DFT results

- O replacing one Se atom in isolated 1L pentagonal PdSe₂: r2SCAN+rVV10 (remark: such values missed their lab check) charge-state transition level (-/0) referenced to the VBM 1.82 eV, charge-state transition level (-/0) under the CBM -0.21 eV, defect level ε(0/-1) with respect to the vacuum level -3.79 eV
- V_Mo substitution paired with a neighbouring Se vacancy in unsupported monolayer 2H-MoSe₂: hybrid DFT (HSE06) (remark: such values missed their lab check) charge-state transition level (2-/-) referenced to the VBM 2.03 eV, charge-state transition level (2-/-) under the CBM -0.05 eV, defect level ε(-1/-2) with respect to the vacuum level -3.70 eV
- HfSiO4 in I41/amd, Cu on Hf's site, in its lowest form at each charge: DD-r2SCAN (remark: not checked against measurements) charge-state transition level (2-/-) referenced to the VBM 2.20 eV, d(ET − EV)/dp, -1/-2 level 21 meV/GPa, pressure coefficient of the depth of the (-1/-2) charge transition level below the conduction band edge 3 meV/GPa
- interstitial O in amorphous In-Zn oxide (In:Zn = 1:2), at a site where it rests at charge 0 as a peroxide ion, with O bonded to Zn at 1.95 Å, Zn at 2.30 Å, In at 2.31 Å, and O bonded to Zn at 1.93 Å, Zn at 2.11 Å, Zn at 2.41 Å: hybrid DFT (HSE06) (remark: a learned potential made the glass; not checked against measurements, and a related check on crystals missed; one site in one model) charge-state transition level (2-/0) referenced to the VBM 1.48 eV
- 4H-SiC in P63mc, As on Si's site next to F on C's site, in its lowest form at each charge: hybrid DFT (HSE06) (remark: not checked against measurements) charge-state transition level (+/2+) referenced to the VBM 1.99 eV, d(ET − EV)/dp, +2/+1 level 9 meV/GPa, pressure coefficient of the depth of the (+2/+1) charge transition level below the conduction band edge -7 meV/GPa
- GeSi₃ in P4̄m2, point defect Ta_Si, an ordered alloy, on the 2g site with 2 Si + 2 Ge neighbours at a mean 2.38 Å: G0W0 from r2SCAN + r2SCAN relaxation energies (remark: spin-orbit coupling matters here, and is left out; less sure for a partly filled d or f shell; not converged with the cell's size; not checked against measurements) charge-state transition level (0/+) referenced to the VBM 0.35 eV
- Zn2SnO4 in P4122, C on Zn's site, on the 4a site with 6 O neighbours at a mean 2.13 Å: HSE06 + a hydrogenic model with r2SCAN's band mass (remark: a lower state may be missing; the host's gap may be too narrow) charge-state transition level (+/2+) referenced to the VBM 3.22 eV, charge-state transition level (+/2+) under the CBM 0.11 eV, charge-state transition level (0/+) referenced to the VBM 3.30 eV, charge-state transition level (0/+) under the CBM 0.03 eV
- AlN, point defect Crᵢ: G0W0 from r2SCAN + r2SCAN relaxation energies (remark: a lower state may be missing; less sure for a partly filled d or f shell; the host's gap may be too narrow; not converged with the cell's size; not checked against measurements) charge-state transition level (0/+) referenced to the VBM 4.66 eV
- monoclinic HfO₂ in P2₁/c, point defect V_Hf, net spin 1 μB at charge -1 and 0 μB at charge -2, in a metastable form at charge -2: DFT (r2SCAN) (remark: one charge is never the lowest (negative U); this method missed its lab check) charge-state transition level (2-/-) referenced to the VBM 1.58 eV, charge-state transition level (2-/-) under the CBM 3.01 eV
- intralayer Mo interstitial in freestanding monolayer 2H-MoS₂ under 4% biaxial tensile strain: hybrid DFT (HSE06) (remark: such values missed their lab check) charge-state transition level (0/+) referenced to the VBM 0.18 eV, charge-state transition level (0/+) under the CBM 1.10 eV, defect level ε(+1/0) with respect to the vacuum level -5.97 eV
- S on W's site in free-standing monolayer WSSe (Janus 2H): r2SCAN+rVV10 (remark: an unsure charge correction; such values missed their lab check) charge-state transition level (2-/-) referenced to the VBM 2.41 eV, charge-state transition level (2-/-) under the CBM -0.56 eV, defect level ε(-1/-2) with respect to the vacuum level -3.26 eV
- alpha-Al₂O₃, point defect Clᵢ: hybrid DFT (HSE06) (remark: a lower state may be missing; the guest may have taken a host atom's site; the host's gap may be too narrow; this method missed its lab check) charge-state transition level (+/3+) referenced to the VBM 1.76 eV, charge-state transition level (+/3+) under the CBM 6.35 eV, charge-state transition level (-/+) referenced to the VBM 3.84 eV, charge-state transition level (-/+) under the CBM 4.27 eV
- alpha-AlF₃ in R3̄c, point defect Cᵢ: DD-RSH-CAM (remark: a lower state may be missing; the host's gap may be too wide; this method missed its lab check) charge-state transition level (-/0) referenced to the VBM 10.79 eV, charge-state transition level (-/0) under the CBM 4.73 eV, charge-state transition level (2-/-) referenced to the VBM 13.47 eV, charge-state transition level (2-/-) under the CBM 2.05 eV
- β-Si3N4 in P63/m, Gd on Si's site: DD-RSH-CAM (remark: this method missed its lab check; 4f levels left out) charge-state transition level (-/0) referenced to the VBM 1.75 eV, charge-state transition level (-/0) under the CBM 5.14 eV
- InP, point defect Ir_In, net spin 0 μB at charge +2 and 1 μB at charge +1: DD-r2SCAN charge-state transition level (+/2+) referenced to the VBM 0.35 eV, charge-state transition level (+/2+) under the CBM 1.13 eV
- Ge, point defect Ag_Ge, net spin 2 μB at charge -1 and 1 μB at charge -2: HISS (remark: the spin is unsure; this method missed its lab check) charge-state transition level (2-/-) referenced to the VBM 0.68 eV, charge-state transition level (2-/-) under the CBM 0.39 eV; vs observed: Ge (Fd-3m): defect level below the conduction band 0.28 eV (for Ag, acceptor, second of three levels), defect level below the conduction band 0.29 eV (for Ag, second acceptor level, substitutional)
- diamond cubic Si in Fd-3m, In on Si's site: DD-RSH-CAM (remark: may be too deep; this method missed its lab check) charge-state transition level (-/0) referenced to the VBM 0.38 eV, charge-state transition level (-/0) under the CBM 0.70 eV; vs observed: Si (Fd-3m): defect level above the valence band 155 meV (for In, acceptor), defect level above the valence band 155 meV (for In, acceptor, ionisation energy)
- Ca atom inserted into amorphous Si₄O₅N₂, mean over cells' lowest sites: PBEsol on r2SCAN geometries (remark: not checked against measurements; a learned potential made the glass) charge-state transition level (0/2+) referenced to the VBM 1.75 eV
- ZrO2 in P42/nmc, Ba on Zr's site: DD-RSH-CAM charge-state transition level (2-/0) referenced to the VBM 2.48 eV, charge-state transition level (2-/0) under the CBM 4.19 eV
- H_ad on free-standing ML GaSe: dielectric-dependent range-separated hybrid r2SCAN (remark: the same atoms are lower as another defect; one charge is never the lowest in HSE06 (negative U); such values missed their lab check) charge-state transition level (0/+) referenced to the VBM 2.25 eV, charge-state transition level (0/+) under the CBM 1.49 eV, defect level ε(+1/0) with respect to the vacuum level -4.55 eV, charge-state transition level (-/0) referenced to the VBM 2.24 eV, charge-state transition level (-/0) under the CBM 1.50 eV, defect level ε(0/-1) with respect to the vacuum level -4.56 eV
- B-Nb₂O₅ in C2/c, point defect P_Nb: r2SCAN with HSE06 band edges (remark: the carriers may be the host's own; a charge may not be stable; the host's gap is unsure; the carriers probably lie mostly on the host's atoms) charge-state transition level (2+/4+) referenced to the VBM 1.19 eV, charge-state transition level (2+/4+) under the CBM 2.88 eV
- hexagonal La₂O₃, V_O-N_O, in its lowest form at each charge: DFT (r2SCAN) (remark: its two charges lie on unlike sites or axes; not checked against measurements) charge-state transition level (0/+) referenced to the VBM 3.12 eV, d(ET − EV)/dp, +1/0 level 11 meV/GPa, pressure coefficient of the depth of the (+1/0) charge transition level below the conduction band edge -9 meV/GPa
- B4C in Cm, interstitial Cr: DD-RSH-CAM (remark: a lower state may be missing; less sure for a partly filled d or f shell; a charge may not be stable; this method missed its lab check) charge-state transition level (2+/3+) referenced to the VBM 0.02 eV, charge-state transition level (2+/3+) under the CBM 4.00 eV, charge-state transition level (2-/-) referenced to the VBM 3.84 eV, charge-state transition level (2-/-) under the CBM 0.17 eV, charge-state transition level (3-/2-) referenced to the VBM 3.93 eV, charge-state transition level (3-/2-) under the CBM 0.09 eV
- 2H-WSe₂, point defect Re_W: hybrid DFT (HSE06) (remark: spin-orbit coupling matters here, and is left out; less sure for a partly filled d or f shell; a charge may not be stable) charge-state transition level (-/0) referenced to the VBM 1.43 eV, charge-state transition level (-/0) under the CBM 0.08 eV
- F/arsenene (adatom on a free-standing β-phase monolayer): dielectric-dependent range-separated hybrid r2SCAN (remark: such values missed their lab check) charge-state transition level (-/0) referenced to the VBM 1.75 eV, charge-state transition level (-/0) under the CBM 1.33 eV, defect level ε(0/-1) with respect to the vacuum level -4.54 eV
- bixbyite Y₂O₃, point defect Asᵢ: r2SCAN with HSE06 band edges (remark: a lower state may be missing; an unsure finite-size correction; the host's gap may be too narrow) charge-state transition level (3+/5+) referenced to the VBM 0.77 eV, charge-state transition level (3+/5+) under the CBM 4.88 eV, charge-state transition level (+/3+) referenced to the VBM 2.79 eV, charge-state transition level (+/3+) under the CBM 2.86 eV
- α-quartz SiO₂, point defect Feᵢ, net spin 3 μB at charge -1 and 2 μB at charge -2, in a metastable form at charge -1: hybrid DFT (HSE06) charge-state transition level (2-/-) referenced to the VBM 6.59 eV, charge-state transition level (2-/-) under the CBM 1.24 eV
- 2H-WS₂ in P6₃/mmc, point defect Hf_W: r2SCAN+rVV10 with HSE06 band edges (remark: spin-orbit coupling matters here, and is left out; less sure for a partly filled d or f shell) charge-state transition level (-/0) referenced to the VBM 0.35 eV, charge-state transition level (-/0) under the CBM 1.23 eV, charge-state transition level (2-/-) referenced to the VBM 0.82 eV, charge-state transition level (2-/-) under the CBM 0.76 eV
- InGaZnO₄ in P2/m, point defect Se_O, with its cations ordered, on the O site with 2 Ga + 2 Zn neighbours at a mean 2.03 Å, net spin 1 μB at charge +3 and 0 μB at charge +2, in a metastable form at charge +3: DD-r2SCAN (remark: one charge is never the lowest (negative U)) charge-state transition level (2+/3+) referenced to the VBM 0.42 eV, charge-state transition level (2+/3+) under the CBM 3.66 eV
- Ni_ad on free-standing ML GaS: r2SCAN+rVV10 + spin-orbit coupling (remark: the same atoms are lower as another defect; an unsure charge correction; such values missed their lab check) charge-state transition level (2-/-) referenced to the VBM 3.25 eV, charge-state transition level (2-/-) under the CBM -0.44 eV, defect level ε(-1/-2) with respect to the vacuum level -3.24 eV
- AlSb, point defect Ru_Al: DD-RSH-CAM (remark: spin-orbit coupling matters here, and is left out; less sure for a partly filled d or f shell; a charge may not be stable) charge-state transition level (-/0) referenced to the VBM 0.99 eV, charge-state transition level (-/0) under the CBM 0.80 eV, charge-state transition level (2-/-) referenced to the VBM 1.08 eV, charge-state transition level (2-/-) under the CBM 0.71 eV
- MgO, point defect Agᵢ: r2SCAN with HSE06 band edges (remark: a lower state may be missing; less sure for a partly filled d or f shell; an unsure finite-size correction; the carriers may be the host's own; a charge may not be stable; the host's gap may be too narrow) charge-state transition level (2+/3+) referenced to the VBM 0.45 eV, charge-state transition level (2+/3+) under the CBM 6.09 eV